When ordered Mg₂.₅Cd₀.₅Pt₂Au (space group I4/mmm, tetragonal) (at 5 gigapascals) is calculated with DFT-r2SCAN, the lowest Γ-point phonon frequency excluding acoustic modes (imaginary reported as negative) is 66.39 cm-1. We ran DFT-r2SCAN on ordered In₀.₂Al₀.₈Sb (space group Imm2, orthorhombic) and found that its lowest Γ-point phonon frequency excluding acoustic modes (imaginary reported as negative) is 45.31 cm-1, its mean κ_lat (T = 300 K) is 20.28 W m⁻¹ K⁻¹ and its mean phonon thermal conductivity κ_ph at room temperature, excluding phonon-isotope scattering is 20.58 W m⁻¹ K⁻¹. When CaLaNi₂Si₄ (space group Amm2, orthorhombic) (at 6 gigapascals) is calculated with DFT-PBEsol, the lowest Γ-point phonon frequency excluding acoustic modes (imaginary reported as negative) is 128.7 cm-1. When PbSi₄C (space group Imm2, orthorhombic) is calculated with DFT-PBEsol, the lowest Γ-point phonon frequency excluding acoustic modes (imaginary reported as negative) is 63.75 cm-1. We ran PET-OMat-S (machine-learned potential) on Co₃Ni (space group Pm3̄m, cubic) (at 4.5 gigapascals) and found that its lowest Γ-point phonon frequency excluding acoustic modes (imaginary reported as negative) is 189.1 cm-1. We ran PET-MAD-S 1.6+D3(BJ) (machine-learned potential) on Ca₃SeC₃ (space group P6̄m2, hexagonal) and found that its lowest Γ-point phonon frequency excluding acoustic modes (imaginary reported as negative) is 109.0 cm-1. We ran PET-OMAD-S (machine-learned potential) on KCdP (space group P6₃/mmc, hexagonal) and found that its lowest Γ-point phonon frequency excluding acoustic modes (imaginary reported as negative) is 46.10 cm-1, its mean κ_lat (T = 300 K) is 1.935 W m⁻¹ K⁻¹, its basal-plane (⊥ c) lattice thermal conductivity at room temperature is 2.479 W m⁻¹ K⁻¹, its c-axis phonon thermal conductivity κ_ph at room temperature is 0.846 W m⁻¹ K⁻¹ and its mean phonon thermal conductivity κ_ph at room temperature, excluding phonon-isotope scattering is 1.961 W m⁻¹ K⁻¹. We ran optB88-vdW on TaRhNiAu (space group I4̄m2, tetragonal) and found that its lowest Γ-point phonon frequency excluding acoustic modes (imaginary reported as negative) is 92.92 cm-1.